DFT results

r²SCAN gives BaPbF6 in R-3, no. 148 a ΔE_f of -2.96 eV/atom.
r²SCAN predicts that CoAl3O6 in R3, no. 146 has an elastic shear modulus of 164 GPa and a Young's modulus E of 405 GPa.
r²SCAN predicts that Cu3Au3Ta2Se8 in R3m has a κ_L along a at 300 K (BTE, r2SCAN) of 0.66 W/(m·K), a b-axis κ_l at T = 300 K obtained by solving the BTE with the r²SCAN functional of 0.66 W/(m·K), a r2SCAN BTE lattice thermal conductivity along c at 300 K of 0.33 W/(m·K), a Λ_50 at 300 K (phonon BTE, r2SCAN) of 27.7 nm, a direction-averaged phonon thermal conductivity of the isotopically pure crystal at 300 K from the Boltzmann transport equation with r2SCAN of 0.55 W/(m·K) and a 4-phonon to total scattering rate ratio for heat-carrying modes (phonon BTE, r2SCAN, 300 K) of 25.1 %.
r2SCAN+rVV10 gives Cs2InSb2 in Pnma, no. 62 a D_calc of 4.69 g/cm^3, an energy relative to the most stable decomposition products of 6 meV/atom and a crystal binding energy relative to isolated atoms of 2.53 eV/atom.